formula  space group  case  functional  result
KNaPb4Bi2Se4S4  P2/m, #10  neutral Pb vacancy, Pb-rich chemical potentials  DFT-r2SCAN  ΔE_f 2.9 eV
LiIn2Al2As3Se2  I-4m2, #119  -  DD-r2SCANH with spin-orbit coupling  calculated VBM–CBM gap 2.0 eV
Ba2Ru3O10  C2/m  -  DFT-r2SCAN  bulk modulus B_0 116 GPa
Tl2Th2O5  C2/m  -  DFT-r2SCAN  calculated minimum direct energy gap 2.45 eV
NaZrPd6  P4/mmm  -  DFT-r2SCAN  ρ_calc 9.81 g/cm³; energy relative to the most stable decomposition products 33 meV/atom; cohesion energy 4.40 eV per atom; density of states at the Fermi energy 0.73 per eV per atom
CsScO2  Pbca, #61  -  DFT-r2SCAN  elongation of the equilibrium crystal habit 1.01; equilibrium morphology flatness 1.02; relative area of the most exposed facet family in the Wulff construction 43 %; surface energy weighted by Wulff facet area fractions 0.85 J m-2; formation energy ΔE_f for a 5 nm crystallite -2.774 eV per atom; Wadell sphericity of the Wulff polyhedron 0.90
Na8GaAl4HSi6BO26F  P1  (10-1) surface  DFT-r2SCAN  specific surface energy 1.0 J m-2
Cs2Mg2CdS4 (001) surface  Ibam, #72  -  r2SCAN+rVV10  specific surface energy 0.4 J m-2
InSe  Pnnm, #58  H in an interstitial position  the study of a defect (r2SCAN, against HSE06's band edges)  defect formation energy (DFE) with E_F at the center of the band gap, under defect-favoring growth conditions 1.41 eV
CeMg16Si7O32  P-43m, #215  -  r2SCAN0  volume per atom 10 Å^3/atom
AgTaO3  R-3c, #167  neutral O vacancy  DFT-r2SCAN  change in total cell magnetization due to one vacancy 0.00 μB
HgAl2S4  Pc  -  an optimally tuned hybrid with spin-orbit coupling  calculated VBM–CBM gap 3.9 eV